{"compound": "orthorhombic In3SbAs2", "space_group": "Cmc2_1", "method": "PBEsol", "heat of formation [eV atom⁻¹]": -0.1}
{"compound": "monoclinic Co3Ni2Si10", "space_group": "C2/m", "method": "PBE", "heat of formation [eV atom⁻¹]": -0.4}
{"compound": "RuOs", "space_group": "C2/m", "method": "PET-MAD-S 1.6 (machine-learned potential)", "heat of formation [eV atom⁻¹]": 0.0}
{"compound": "monoclinic ordered WS1.5Se0.5", "space_group": "Cm", "system": "2D sheet, 1 layer", "method": "PBE+D3(BJ)", "heat of formation [eV atom⁻¹]": -0.7}
{"compound": "SnAl2GeO6", "space_group": "R3", "method": "PBEsol", "heat of formation [eV atom⁻¹]": -2.2}
{"compound": "orthorhombic CaBi2", "space_group": "Cmcm", "method": "r2SCAN+rVV10", "remark": "doubtful: it includes the strain energy of another functional's geometry", "heat of formation [eV atom⁻¹]": -0.6}
{"compound": "orthorhombic chromium(III) oxychloride", "space_group": "Pmmn", "method": "rev-vdW-DF2", "heat of formation [eV atom⁻¹]": -1.7, "experiment": "formation enthalpy = -139 kcal/mol"}
{"compound": "As2Te3", "system": "sheet", "method": "RPBE+D3", "remark": "doubtful: it includes the strain energy of another functional's geometry", "heat of formation [eV atom⁻¹]": 0.2}
{"compound": "tetragonal H4Pb2CuO4Br2", "space_group": "P4mm", "method": "PBEsol", "heat of formation [eV atom⁻¹]": -1.0}
{"compound": "trigonal Ti6VW3Si6", "space_group": "P312", "method": "optB88-vdW", "heat of formation [eV atom⁻¹]": -0.5}
{"compound": "orthorhombic TiNbSi4", "space_group": "F222", "method": "r2SCAN", "heat of formation [eV atom⁻¹]": -0.5}
{"compound": "ScIn3Te4", "space_group": "I-42m", "method": "PBE", "remark": "doubtful: it includes the strain energy of another functional's geometry", "heat of formation [eV atom⁻¹]": -0.5}
{"compound": "SrNbO3", "space_group": "Pnma", "method": "SevenNet-0 (machine-learned potential)", "heat of formation [eV atom⁻¹]": -2.8}
{"compound": "monoclinic GaAlAsSb", "space_group": "Cm", "method": "PET-OMat-S (machine-learned potential)", "heat of formation [eV atom⁻¹]": -0.3}
{"compound": "trigonal Pd3CuSn4", "space_group": "P-3m1", "method": "MACE-MPA-0 (machine-learned potential)", "heat of formation [eV atom⁻¹]": -0.4}
{"compound": "trigonal In2GaAl3P6", "space_group": "P31m", "method": "LAK", "remark": "doubtful: it includes the strain energy of another functional's geometry", "heat of formation [eV atom⁻¹]": -0.6}
{"compound": "hexagonal BaSn5", "space_group": "P6/mmm", "method": "SevenNet-0 (machine-learned potential)", "heat of formation [eV atom⁻¹]": -0.3}
{"compound": "orthorhombic Hf2Ni3Si4", "space_group": "Cmce", "method": "PET-OMat-S (machine-learned potential)", "heat of formation [eV atom⁻¹]": -0.7}
{"compound": "cubic Ag2O", "space_group": "Pn-3m", "method": "LDA", "heat of formation [eV atom⁻¹]": -0.1, "experiment": "formation enthalpy = -31 kJ/mol (cubic, 298 K)"}
{"compound": "monoclinic W3MoS4Se4", "space_group": "Pm", "method": "r2SCAN+D3(BJ)", "heat of formation [eV atom⁻¹]": -0.8}
{"compound": "hexagonal PdNiSi", "space_group": "P-62m", "method": "r2SCAN+rVV10", "remark": "doubtful: it includes the strain energy of another functional's geometry", "heat of formation [eV atom⁻¹]": -0.6}
{"compound": "In3Ga3As2P4", "space_group": "Cm", "method": "PBE+D3(BJ)", "remark": "doubtful: it includes the strain energy of another functional's geometry", "heat of formation [eV atom⁻¹]": -0.3}
{"compound": "monoclinic ZrPtS2Se2", "space_group": "Pm", "method": "PET-MAD-S 1.6+D3(BJ) (machine-learned potential)", "heat of formation [eV atom⁻¹]": -1.0}
{"compound": "corundum-type In2O3", "space_group": "R-3c", "method": "LDA", "heat of formation [eV atom⁻¹]": -2.0, "experiment": "formation enthalpy = -925.92 kJ/mol (α, 298 K)"}
{"compound": "orthorhombic Au2AgSn", "space_group": "Cmcm", "method": "optB88-vdW", "remark": "doubtful: it includes the strain energy of another functional's geometry", "heat of formation [eV atom⁻¹]": 0.0}
{"compound": "B4N3P", "space_group": "P3m1", "method": "PBEsol", "heat of formation [eV atom⁻¹]": -0.7}
{"compound": "trigonal Sn3PbI8", "space_group": "P-3m1", "method": "PBEsol+D3(BJ)", "remark": "doubtful: it includes the strain energy of another functional's geometry", "heat of formation [eV atom⁻¹]": -0.9}
{"compound": "W3SeS5", "system": "sheet", "method": "rev-vdW-DF2", "heat of formation [eV atom⁻¹]": -0.8}
{"compound": "monoclinic sodium aurate", "space_group": "C2/m", "method": "PBE+D4", "remark": "doubtful: it includes the strain energy of another functional's geometry", "heat of formation [eV atom⁻¹]": -0.8}
{"compound": "W2Se3Te", "space_group": "C2/m", "method": "PBE", "remark": "doubtful: it includes the strain energy of another functional's geometry", "heat of formation [eV atom⁻¹]": -0.4}
{"compound": "orthorhombic RuRhCoAl3", "space_group": "Amm2", "method": "MACE-MPA-0 (machine-learned potential)", "heat of formation [eV atom⁻¹]": -0.8}
{"compound": "rhombohedral BiSbSeTe2", "space_group": "R3m", "system": "2D sheet, 1 layer", "method": "PET-MAD-S 1.6 (machine-learned potential)", "remark": "doubtful: it includes the strain energy of another functional's geometry", "heat of formation [eV atom⁻¹]": -0.2}